Q: What does PBEsol give for Sn2SiC [P3m1] (+2% uniaxial strain along [0001])?
A: The volume is 21.3 Å3/atom.

Task: estimate the PBEsol result for CaLa₂VO₆ [R3̄].
Answer: volume 13.0 Å3/atom